Computed values

According to r2SCAN, Mg7In5 (C2/m) has a shear modulus of elasticity of 12 GPa and an elastic modulus of 32 GPa.
At the r²SCAN+rVV10 level, tetragonal BaLa2MgO5 (#140) shows a net magnetic moment μ of 0.00 Bohr magnetons per atom.
At the r²SCAN+D4 level, rhombohedral Zr2AsTe2 (#166) shows a bulk modulus B_0 of 39 GPa.
At the r2SCAN level, tetragonal SrMg4Sn2 (#136) shows a net magnetic moment μ of 0.00 Bohr magnetons per atom.
According to r²SCAN+rVV10, tetragonal CaPd4Al8 (#139) has an elongation of the Wulff polyhedron of 1, a flatness of the Wulff construction of 1.03, a percentage of total facet area from the dominant form in the equilibrium morphology of 25 %, an average surface energy γ_avg of the Wulff particle of 1.60 J m-2, a formation energy at a particle size of 5 nm of -0.494 eV/atom and an ECS sphericity of 0.96.
According to r2SCAN, orthorhombic Sr2Cu9Al (#65) has a V/N of 16.0 Å^3/atom.
According to B3LYP, triclinic CaLu7Bi8O32 (#1) (remark: the magnetic order is undecided) has a net magnetic moment μ of 0.02 Bohr magnetons per atom.
At the r2SCAN level, monoclinic Pd3Bi2S2 (#12) shows a net magnetic moment μ of 0.00 Bohr magnetons per atom.